In5NP3As (Imm2), -3% axial strain along [100] at fixed cross-section; HSE06; calculated bandgap 0.47 eV